DFT results

Calculations on a (010) slab of SnHfS3 (space group Pnma) (slab thickness = 7.4 Å) with LDA yield a surface energy of 0.70 J/m2.